First-principles data

Indium-site rhenium (ReIn) in cubic Al3InP4 in No. 215 (ordered phase of the alloy) was studied in DD-RSH-CAM, where its shortest Re–P separation, defect charge +2 equals 2.30 angstrom, its displacement of Re from the lattice site in charge state +2 equals 0.02 angstrom, its shortest Re–P separation, defect charge +1 equals 2.31 angstrom, its displacement of Re from the lattice site in charge state +1 equals 0.01 angstrom, its shortest Re–P separation, defect charge 0 equals 2.31 angstrom and its displacement of Re from the lattice site in charge state 0 equals 0.00 angstrom.

Within HSE06, aluminum-site rhenium (ReAl) in cubic AlGa3P4 in No. 215 (ordered phase of the alloy) is found to have a shortest Re–P separation, defect charge +2 of 2.30 angstrom, a displacement of Re from the lattice site in charge state +2 of 0.02 angstrom, a shortest Re–P separation, defect charge +1 of 2.30 angstrom, a displacement of Re from the lattice site in charge state +1 of 0.01 angstrom, a shortest Re–P separation, defect charge 0 of 2.29 angstrom and a displacement of Re from the lattice site in charge state 0 of 0.01 angstrom.